Calculated properties

When ordered Hg0.5Zn0.5Se (Pmc2_1, No. 26) is calculated with PET-OMAD-S (machine-learned potential) (remark: without LO-TO splitting), the highest Γ-point phonon frequency is 217 cm^-1. When rock-salt HgS (Fm-3m, No. 225) is calculated with r2SCAN+D3(BJ), the K_0 is 82 GPa. As measured, HgS (cinnabar, P3121) has a bulk modulus of 19.4 GPa (diamond-anvil powder XRD). We ran rev-vdW-DF2 on GeScSbTe4 (Cm, No. 8) and found that its ΔE_f is -0.48 eV atom⁻¹. We ran AM05 on CsK2Cl3 (P-3m1, No. 164) and found that its average volume per atom is 35.6 A^3/atom.